According to BEEF-vdW, a neutral Ni-site vacancy (site 2 of 3) in Fe4RhNi3 (space group Pmma, No. 51) (32-atom cell) has a N(E) within ~0.4 eV of E_F of 0.970 states/eV per atom, a spin polarization around the Fermi energy of -54.51 %, a total magnetization of the cell of 54.04 μ_B and a largest local magnetic moment (spin contribution) of 2.835 μ_B.
At the DFT-r2SCAN level, an In dopant on a Fe site in FeIr3 (space group Pm-3m, No. 221) (1 in 8) (remark: doubtful) shows a N(E) within ~0.4 eV of E_F of 0.885 states/eV per atom, a total magnetization of the cell of 25.71 μ_B and a largest local magnetic moment (spin contribution) of 3.280 μ_B.
At the MVS level, Cd substituting for Cu (site 1 of 2) in Cu3AsSe4 (space group I-42m) (16.7% Cd) (remark: doubtful: the average over energy may be far from the value at the Fermi level itself, and can even change the other way) shows a N(E) within ~0.4 eV of E_F of 0.296 states/eV per atom.
According to DFT-PBEsol, a neutral Zn-site vacancy (5-fold site) in Y2Zn5Si (space group P21/m, No. 11) (32-atom cell) has a N(E) within ~0.4 eV of E_F of 0.411 states/eV per atom.